DFT results

Task: estimate the LDA result for B substituting for Si in willemite-II Si3N4 (I-43d) (1 in 12).
Answer: calculated maximum gap around the Fermi energy 3.595 eV and calculated E$_{gap}$ (HOMO-LUMO) 0.000 eV
Experimentally, undoped Si3N4 (amorphous) has a band gap of 5.0 eV (298 K).